First-principles data

crystal	symmetry	case	method	remark	²⁵Mg NQCC [MHz]	spin density integrated over the atom's Voronoi cell [electrons]
MgO	Fm-3m	N on O's site, charge +2, spin 1/2, about C2v symmetry, nucleus: Mg with 6 O at 2.04 to 2.29 Å, 3.06 Å from the atom with the most spin, mean of 2 alike	r2SCAN on HSE06 geometries	this charge is never the stable one	5.98	0.005